Computed values

Ga2PN (space group P-4m2) | vdW-DF2 | mixing energy relative to GaP and GaN in the F-43m structure 214.6 meV/atom